| Compound | System | Functional | Remark | Relative energy of the initial state (zero: separated neutral site and NH3 gas molecule) [eV] |
|---|---|---|---|---|
| near-interface V_O at Si(001)/SiO2, interface model 3 | 5.7 Å into the amorphous SiO2 from interface 1, total charge 0, reaction: Si-Si + NH3 → Si-NH2 + H-Si | r²SCAN+rVV10 | one path at one site in one model; an end point may not be fully relaxed; may include a change elsewhere in the stack; the path dips below its start; not checked against measurements | -0.62 |
| ordinary near-interface As–As bond in Al2O3/In0.5Ga0.5As(001) (As-terminated substrate) | 1.2 Å into the In0.5Ga0.5As from interface 1, the upper As-terminated (001) face of In0.5Ga0.5As against Al2O3, total charge 0, reaction: among the atoms of As-As + NH3, a step that breaks As-Al, O-Al and N-H and forms As-H | r²SCAN+rVV10 | one path at one site in one model; the reactants have a lower arrangement; not checked against measurements | -0.43 |